DFT results

Calculations on β-CeZnPO with r²SCAN+rVV10 yield a highest magnetic moment on any atom of 0.89 Bohr magnetons, a magnetization of 0.00 T and an energy of the lowest non-ferromagnetic order relative to the ferromagnetic state of -5 meV per magnetic atom.

With r2SCAN, we obtain for HfNi$_2$IrB$_2$ (space group P6$_2$22) a net magnetization of 0.00 μ_B/atom.

Calculations on USbTe (space group P4/nmm) with PBE yield a formation energy of -0.56 eV/atom.

With r²SCAN+rVV10, we obtain for LiH$_2$PO$_2$ (space group C2/m) a crystallographic density D$_x$ of 1.64 g/cm^3, a signed distance to the hull of all other phases (positive above) of 50 meV per atom and a cohesive energy E$_c$ of 4.08 eV/atom.